DFT results

| compound | symmetry | case | functional | remark | result |
|---|---|---|---|---|---|
| titanium zirconium oxide Ti3ZrO | Pm-3m, no. 221 | - | DFT-HSE06 | - | theoretical VBM–CBM gap 0.0 eV |
| AgCu5 intermetallic | P4/mmm, no. 123 | (110)-oriented surface, film thickness 7.5 Å | r2SCAN+SOC | - | theoretical VBM–CBM gap 0.0 eV |
| magnesium iridium germanide MgIrGe | P-62m, no. 189 | - | DFT-r2SCAN | - | electronic density of states near the Fermi level (within about 0.4 eV) 0.308 states/eV per atom |
| Ga5AlNP5 | Pm, no. 6 | neutral lithium at an interstitial site (Li_i), 24 atoms per supercell | PBEsol+D3(BJ) | - | theoretical energy separation between the highest filled and lowest empty states 0.000 eV |
| Pb2CN2Br2 | C2/m, no. 12 | - | GLLB-SC | - | hole conductivity effective mass (directional harmonic mean) 0.744 m_e |
| rubidium sodium beryllium fluoride Rb3NaBe2F8 | P-3m1, no. 164 | neutral rubidium-site vacancy (V_Rb) (12-fold site), 28 atoms per supercell | DFT-PBEsol | - | M_tot per cell 1 μ_B; largest atomic spin magnetic moment 0.175 μ_B |
| platinum germanide Pt2Ge | P31m, no. 157 | tungsten-for-platinum substitution (W_Pt) (11-fold site), 1 out of 18 | DFT-PBEsol | - | electronic density of states near the Fermi level (within about 0.4 eV) 0.347 states/eV per atom |
| SnGe3Se3Te | R3m, no. 160 | (11-20)-oriented surface, film thickness 4.0 Å | HISS+SOC | - | IP 5.4 eV |
| Pd4Bi3 | I4/mmm | (101) surface, 3.5 Å film | DFT-HSE06 | doubtful | electronic density of states near the Fermi level (within about 0.2 eV) 0.360 states/eV per atom |
| barium chromium sulfide BaCrS3 | P63/mmc, no. 194 | - | DFT-r2SCAN | doubtful: it includes the strain energy of another functional's geometry | enthalpy of formation -1.4 eV per atom |
| yttrium scandium antimonide Y4ScSb5 | I4/m, no. 87 | (100)-oriented surface, film thickness 14.4 Å | DFT-PBEsol | - | electronic density of states near the Fermi level (within about 0.2 eV) 0.181 states/eV per atom |
| manganese titanium sulfide Mn2TiS4 | Cm, no. 8 | (010)-oriented surface, film thickness 4.8 Å | DFT-PBEsol | - | E_vac − E_F 5.3 eV |
| Ti2Pt9In intermetallic | P4/mmm, no. 123 | neutral platinum-site vacancy (V_Pt) (site 2 of 4), 24-atom supercell, elemental reference states | r2SCAN+SOC | - | E_form 2.0 eV |
| In3Se4 | C2/m | - | PET-OMat-S (machine-learned potential) | without LO-TO splitting | highest phonon wavenumber at q = 0 (without LO–TO splitting) 182 cm-1 |
| TaPt2SSe5 | P3m1, no. 156 | neutral platinum-site vacancy (V_Pt) (next to 3 S and 3 Se), 36-atom supercell, elemental reference states | rVV10 | - | E_form 3.3 eV |
| titanium nitride Ti3N4 | Pnma, no. 62 | - | DFT-HSE06 | - | enthalpy of formation -1.5 eV per atom |
| BaCaMn4Bi4 intermetallic | Pm, no. 6 | - | DFT-r2SCAN | not the ground state | Poisson's ratio from the Hill-averaged bulk and shear moduli 0.283; longitudinal wave speed c_L in a polycrystal 3.065 km/s; transverse sound velocity v_t of the polycrystalline aggregate 1.686 km/s; Debye characteristic temperature from elastic data 184.1 K |
| Ti5Mn4Fe | P4/mmm | - | PET-OMat-S (machine-learned potential) | - | enthalpy of formation -0.3 eV per atom |
| NiAgCu2Al6 intermetallic | P3m1, no. 156 | - | EAM (force field) | - | volume 17 Å³/atom |
| CuSiAsS | R3m, no. 160 | (11-20)-oriented surface, film thickness 5.6 Å | DFT (LDA) | - | theoretical VBM–CBM gap 0.0 eV |
| magnesium palladium antimonide Mg3Pd4Sb | R-3m, no. 166 | bismuth-for-antimony substitution (Bi_Sb), 1 out of 4 | optB88-vdW | - | electronic density of states near the Fermi level (within about 0.4 eV) 0.327 states/eV per atom |
| InSn2 intermetallic | I4/mmm, no. 139 | - | WC | - | theoretical VBM–CBM gap 0.0 eV |
| ZnGeO3 | Pnma, no. 62 | silver-for-zinc substitution (Ag_Zn), 1 out of 8 | Hartree-Fock | - | M_tot per cell 1 μ_B; largest atomic spin magnetic moment 0.787 μ_B |
| Sc3Cu intermetallic | Immm, no. 71 | (010)-oriented surface, film thickness 9.5 Å | HISS | - | E_vac − E_F 3.3 eV |